Simulation summary

[r²SCAN-D4/SMD//B3LYP-D4] reaction H2O2 + Ge(GeH3)3(OGeH3) → H2O + Ge(GeH3)2(OGeH3)2 in aqueous solution, un-ionized molecules at 1 M in pure water, without explicit solvation (remark: checked against only a few measurements): free-energy change ΔG from reactants to products at 25 °C = -359.0 kJ mol⁻¹